Computed values

crystal	space group	method	result
SrThZn4Ge4	P4/mmm	r²SCAN+rVV10	calculated density 7.30 g/cm^3; decomposition energy ΔEd (compound minus competing phases) 50 meV atom⁻¹; cohesive energy of the solid 3.53 eV/atom; density of states at the Fermi level 0.23 per eV per atom
LuYCr2O8	I-4m2	r²SCAN+U	calculated density 5.33 g/cm^3; decomposition energy ΔEd (compound minus competing phases) 6 meV atom⁻¹
LaPtAl	Pnma	DFT (PBE)	calculated density 9.09 g/cm^3; decomposition energy ΔEd (compound minus competing phases) -36 meV atom⁻¹; cohesive energy of the solid 5.45 eV/atom; density of states at the Fermi level 0.54 per eV per atom
orthorhombic Rb2KTaSe4	Fddd, no. 70	r2SCAN meta-GGA	calculated density 3.72 g/cm^3; cohesive energy of the solid 3.84 eV/atom
triclinic AsS2BrF6	P1, no. 1	r²SCAN+D4	calculated density 3.26 g/cm^3; decomposition energy ΔEd (compound minus competing phases) 38 meV atom⁻¹
monoclinic KB3O5	Cc, no. 9	r2SCAN meta-GGA	calculated density 2.05 g/cm^3; decomposition energy ΔEd (compound minus competing phases) 14 meV atom⁻¹; cohesive energy of the solid 6.31 eV/atom
rhombohedral CoMnO3	R-3, no. 148	DFT (PBE)	calculated density 5.62 g/cm^3; decomposition energy ΔEd (compound minus competing phases) 8 meV atom⁻¹; cohesive energy of the solid 5.02 eV/atom; density of states at the Fermi level 0.66 per eV per atom
cubic Mn15Ni8Si6	Fm-3m, no. 225	r²SCAN+rVV10	calculated density 6.69 g/cm^3; decomposition energy ΔEd (compound minus competing phases) 103 meV atom⁻¹; cohesive energy of the solid 4.45 eV/atom; density of states at the Fermi level 0.59 per eV per atom